First-principles data

r2SCAN on HSE06 geometries predicts that Os on Ti's site in rutile TiO2 (P42/mnm) (charge +1, spin 3/2, about D2h symmetry, nucleus: Ti with 6 O at 1.93 to 2.00 Å, 3.59 Å from the atom with the most spin, mean of 4 alike) (remark: not checked against measurements) has a ⁴⁷Ti quadrupolar coupling constant of -18.9 MHz.